Task: estimate the r2SCAN result for La10Ga3Sb3 (P-62m).
Answer: calculated bandgap 0.00 eV

Q: What does HSE06 give for V2O3(SeO3)2 (P21/c)?
A: The calculated bandgap is 3.30 eV.

Q: What does r2SCAN give for Ta5Ga2Si (I4/mcm)?
A: The calculated bandgap is 0.00 eV.

Task: estimate the HSE06 result for NaYP4O12 (P21/c).
Answer: calculated bandgap 7.72 eV

Task: estimate the r2SCAN result for Li4HfRuO6 (C2).
Answer: calculated bandgap 0.26 eV

Q: What does HSE06 give for Rb3Np2O5F2 (I4/mmm)?
A: The calculated bandgap is 2.63 eV.

Task: estimate the HSE06 result for ScHfN (P3m1).
Answer: calculated bandgap 0.00 eV

Q: What does r2SCAN give for YCoP (I41md)?
A: The calculated bandgap is 0.00 eV.

Task: estimate the r2SCAN result for PbLa3O6 (R-3).
Answer: calculated bandgap 2.23 eV

Q: What does HSE06 give for Sr2CePaP4 (P2/m)?
A: The calculated bandgap is 0.71 eV.

Q: What does r2SCAN give for YZnSbO (P4/nmm)?
A: The calculated bandgap is 0.48 eV.

Q: What does HSE06 give for MgMoTeO6 (P21212)?
A: The calculated bandgap is 4.19 eV.